We ran HSE03+SOC on Sr3Ca3CoCu2Al3 (Cm) (at 1 GPa) and found that its electronic DOS in a window of about ±0.4 eV centered on the Fermi energy is 0.755 states/eV per atom.
When ordered NbRhSb0.25As0.75 (P-43m, #215) is calculated with r2SCAN (remark: doubtful: two programs disagree under PBEsol), the electronic DOS in a window of about ±0.4 eV centered on the Fermi energy is 0.915 states/eV per atom.